We ran EAM (force field) on Al2Co in #123 and found that its Poisson's ratio (Hill average) is 0.357, its longitudinal speed of sound in a polycrystal is 6.104 km/s, its transverse speed of sound in a polycrystal is 2.879 km/s and its elastic Debye temperature is 375.8 K.